Simulation summary

Within HISS, a Si dangling bond, Si_3 backbonds, near the SiO<sub>2</sub>/Si<sub>0.75</sub>Ge<sub>0.25</sub>(001) interface with Si<sub>0.75</sub>Ge<sub>0.25</sub> pseudomorphic to Si (0.8 Å into the Si0.75Ge0.25 from interface 2, total charge 0, reaction: Si• + H2O → Si-OH + H) (remark: one path at one site in one model; the bonds that change differ from those named; the released atom ends up bonded, not free; not checked against measurements) is found to have a transition-state energy, E<sub>TS</sub>, with the bare neutral dangling bond and H<sub>2</sub>O in the gas phase as the energy zero of 1.17 eV and an energy change from the isolated neutral dangling bond and gaseous H<sub>2</sub>O to the final state of 0.08 eV.
A Zn atom (bonded to 4 O; 2.90 Å from the defect) at interstitial H (charge +1; as a hydroxyl; nearest metals Zn at 2.4 Å, In at 2.7 Å, Zn at 2.9 Å, Ga at 3.0 Å and Zn at 3.0 Å) in amorphous InGaZnO<sub>4</sub> quenched at 3 K/ps was studied in LAK on r2SCAN geometries (remark: such values missed their lab check; a learned potential made the glass; includes a lasting rearrangement of the glass), where its ⁶⁷Zn C_Q equals 15.9 MHz.
Within optB88-vdW on rev-vdW-DF2 geometries, an ordered monolayer of the thiol C18H38S (R-SH → RS* + H*, R = octadecyl, H* on a surface anion) on bare monoclinic HfO2(-111) (remark: not checked against measurements; a small difference, which magnifies errors; at one density or more, protons moved, so the layer isn't quite the equation's product) is found to have a reaction energy per additional molecule as coverage goes from 2.29 to 4.58 nm⁻² (negative if favourable) of -2.9 eV.
Within RPBE, a cluster of 2 Co atoms on the bare TaC(100) surface (lowest-energy structure found, unreacted with the surface) (remark: the same calculation in r2SCAN+rVV10 missed its lab check; its magnetic state differs between methods) is found to have a binding energy per atom relative to isolated adatoms (positive = bound) of 0.58 eV, an E<sub>detach</sub> (one atom to an isolated adatom) of 1.16 eV, an energy per atom above the bulk-metal reference of 1.11 eV and a binding energy per atom relative to free atoms (positive = bound) of 3.24 eV.